First-principles data

compound & space group & case & functional & remark & result \\
\hline
Li1 Pd2 Zn1 & Fm-3m, No. 225 & - & LDA & - & density of states within about 0.2 eV of the Fermi level 0.166 states/eV per atom; mean Fermi velocity 10.67 10⁵ m/s \\
Mo1 Rh4 Ti5 & P4/mmm, No. 123 & - & r2SCAN+SOC & - & density of states within about 0.2 eV of the Fermi level 0.832 states/eV per atom \\
Cu1 N2 Na5 & I4/mmm, No. 139 & - & WC & - & density of states within about 0.2 eV of the Fermi level 0.426 states/eV per atom \\
SrZn2InGe & I4mm & - & WC & - & density of states within about 0.2 eV of the Fermi level 0.223 states/eV per atom \\
Ba5Mg & C2/m & - & r2SCAN+D3(BJ) & - & density of states within about 0.2 eV of the Fermi level 1.425 states/eV per atom \\
Cu2Te & C2/m & - & r2SCAN+D3(BJ) & - & density of states within about 0.2 eV of the Fermi level 0.225 states/eV per atom; shear modulus (Hill average) 23.43 GPa; Young's modulus (Hill average) 59.68 GPa; Poisson's ratio (Hill average) 0.274 \\
Au1 Sc1 Sn1 & P6_3/mmc, No. 194 & - & PBEsol & - & density of states within about 0.2 eV of the Fermi level 0.392 states/eV per atom; shear modulus (Hill average) 22.74 GPa; Young's modulus (Hill average) 63.23 GPa; energy relative to the P-62m structure 24.86 meV/atom; Poisson's ratio (Hill average) 0.390; longitudinal speed of sound in a polycrystal 3.577 km/s \\
Re2 S2 Se4 W1 & P3m1, No. 156 & - & r2SCAN+D3(BJ) & - & density of states within about 0.2 eV of the Fermi level 0.602 states/eV per atom \\
Bi1 Sb1 W1 & I4/mmm, No. 139 & uniaxial [001] strain of -0.8% & SCAN & - & density of states within about 0.2 eV of the Fermi level 0.435 states/eV per atom \\
Bi1 Cu3 S4 & P-43m, No. 215 & - & r2SCAN+rVV10 & - & density of states within about 0.2 eV of the Fermi level 0.578 states/eV per atom \\
Pb2 Sn1 Te4 Zn1 & P4/mmm, No. 123 & pressure: 4 GPa & r²SCAN & - & density of states within about 0.2 eV of the Fermi level 0.168 states/eV per atom \\
Nb1 Ta1 W6 & P4/mmm, No. 123 & +3% biaxial strain in (001), no Poisson relaxation & r²SCAN & doubtful: the k-mesh, or the interpolation on it, may be too coarse & density of states within about 0.2 eV of the Fermi level 0.377 states/eV per atom \\
In2 N1 Zn1 & Cmcm, No. 63 & uniaxial [100] strain of -1.5% & PBEsol & - & density of states within about 0.2 eV of the Fermi level 0.213 states/eV per atom; energy relative to the unstrained cell 1.589 meV/atom; uniaxial stress, positive in tension -1.934 GPa \\
Bi1 Sb1 Sc2 Ti2 & I4mm, No. 107 & - & r²SCAN & - & density of states within about 0.2 eV of the Fermi level 1.096 states/eV per atom \\
Nb2 Ni1 Ta1 W4 & C2/m, No. 12 & - & HSE06 & - & density of states within about 0.2 eV of the Fermi level 0.593 states/eV per atom \\
Ga1 Hf4 N2 Tl1 & P-6m2, No. 187 & - & MS1 & - & density of states within about 0.2 eV of the Fermi level 0.301 states/eV per atom \\
Sc3CoIn2 & P4/mmm & - & PBEsol+SOC & - & density of states within about 0.2 eV of the Fermi level 0.577 states/eV per atom; largest spin moment on one atom 0.666 μB; largest orbital moment on one atom, in size 0.033 μB \\
Ga1 Ta1 W2 & Ama2, No. 40 & same cell size and shape as TaW2Sn & PBEsol & - & density of states within about 0.2 eV of the Fermi level 0.455 states/eV per atom \\
B1 W2 & I4/mcm, No. 140 & +1.8% shear, axes [001] and [100] & r2SCAN+SOC & - & density of states within about 0.2 eV of the Fermi level 0.513 states/eV per atom \\
Be4 Bi3 Cs1 & P4/mmm, No. 123 & - & PBEsol & - & density of states within about 0.2 eV of the Fermi level 0.085 states/eV per atom; shear modulus (Hill average) 12.42 GPa; Young's modulus (Hill average) 32.99 GPa; elastic constant C11 65.17 GPa; elastic constant C12 12.08 GPa; elastic constant C13 22.47 GPa \\
Al3 Co4 Ti1 & I4/mmm, No. 139 & pressure: 9 GPa & PBEsol+SOC & - & density of states within about 0.2 eV of the Fermi level 0.704 states/eV per atom; largest spin moment on one atom 0.166 μB; largest orbital moment on one atom, in size 0.003 μB \\
Ni4 Rh1 & I4/mmm, No. 139 & +1% isotropic strain within the (001) plane & rVV10 & - & density of states within about 0.2 eV of the Fermi level 1.613 states/eV per atom; spin polarisation near the Fermi level -61.79 %; largest spin moment on one atom 0.758 μB; orbital moment of the most magnetic element 0.062 μB; energy relative to the unstrained cell 1.812 meV/atom; mean in-plane stress, positive in tension 2.158 GPa \\
In2PbFeCl6 & R-3 & -2.4% uniaxial strain along [11-20], other dimensions held & MS-B86bl & - & density of states within about 0.2 eV of the Fermi level 0.511 states/eV per atom; spin polarisation near the Fermi level -100 %; largest spin moment on one atom 3.522 μB \\
Al4 As4 P1 Sb1 & Imm2, No. 44 & - & r²SCAN & - & density of states within about 0.2 eV of the Fermi level 0.206 states/eV per atom \\
Hf1 Nb1 Pt1 S6 & P3m1, No. 156 & -4.5% isotropic strain within the (0001) plane & LDA & - & density of states within about 0.2 eV of the Fermi level 0.265 states/eV per atom \\
Ga3 La2 Ni4 Zn1 & P-4m2, No. 115 & - & LDA & - & density of states within about 0.2 eV of the Fermi level 0.786 states/eV per atom \\
Mo1 Nb2 Ru1 & P4/mmm, No. 123 & - & r2SCAN+rVV10 & - & density of states within about 0.2 eV of the Fermi level 0.417 states/eV per atom \\
Nb7 Sn1 & I4/mmm, No. 139 & +1.2% isotropic strain within the (110) plane & LDA & - & density of states within about 0.2 eV of the Fermi level 1.227 states/eV per atom \\
Bi2 Cs5 K1 & P-6m2, No. 187 & - & BEEF-vdW & - & density of states within about 0.2 eV of the Fermi level 0.540 states/eV per atom \\
Co1 O6 Pb2 W1 & C2/m, No. 12 & - & PBEsol+SOC & - & density of states within about 0.2 eV of the Fermi level 0.473 states/eV per atom; largest spin moment on one atom 2.588 μB; largest orbital moment on one atom, in size 0.188 μB \\
Bi3 Se4 & R-3m, No. 166 & - & TPSS & - & density of states within about 0.2 eV of the Fermi level 0.369 states/eV per atom \\
β-USi2 & P6/mmm, No. 191 & +3% biaxial strain in (10-10), no Poisson relaxation & r²SCAN & doubtful: the cell isn't fully relaxed & density of states within about 0.2 eV of the Fermi level 1.308 states/eV per atom; mean Fermi velocity 2.286 10⁵ m/s; spin polarisation near the Fermi level 57.01 %; largest spin moment on one atom 2.127 μB; energy relative to the unstrained cell 35.03 meV/atom; mean in-plane stress, positive in tension 6.644 GPa \\